Simulation summary

Task: estimate the r²SCAN result for BAsO₃ (Cc).
Answer: volume 14 Å^3/atom

Q: What does r²SCAN give for MgAlB₆ (Cmce)?
A: The volume is 10 Å^3/atom.

Task: estimate the r²SCAN result for Zr₃MoC₄ (R3̄m).
Answer: volume 12 Å^3/atom

Task: estimate the PBEsol result for MgZr3N4 (P63/mmc).
Answer: volume 12 Å^3/atom

Task: estimate the r2SCAN+rVV10 result for BaCeP₂ (Fd3̄m).
Answer: volume 29 Å^3/atom

Q: What does r2SCAN+rVV10 give for KAlTe2 (I4/mcm)?
A: The volume is 32 Å^3/atom.

Task: estimate the r²SCAN result for MnGeO4 (Cmmm).
Answer: volume 9 Å^3/atom

Q: What does r2SCAN+U give for LuCuO₂ (R3̄m)?
A: The volume is 15 Å^3/atom.

Task: estimate the r2SCAN+U result for FeVO₃ (Pna2₁).
Answer: volume 10 Å^3/atom

Task: estimate the r²SCAN result for ordered HfTe₀.₇₅Se₀.₇₅S₀.₅ (P3m1).
Answer: volume 28 Å^3/atom

Q: What does r²SCAN give for Sc₅MgOs₄ (R3̄m)?
A: The volume is 17 Å^3/atom.

Task: estimate the r2SCAN+D4 result for PtBi₆Te₂ (P3̄m1).
Answer: volume 32 Å^3/atom

Q: What does r²SCAN give for SrZn₂N₂ (P3̄m1)?
A: The volume is 13 Å^3/atom.

Task: estimate the r²SCAN result for Al2SnO5 (Cmcm).
Answer: volume 11 Å^3/atom

Task: estimate the r²SCAN result for CaBeGe (P63/mmc).
Answer: volume 19 Å^3/atom

Q: What does r²SCAN give for Na₂Li₂NbO₄ (P2/c)?
A: The volume is 12 Å^3/atom.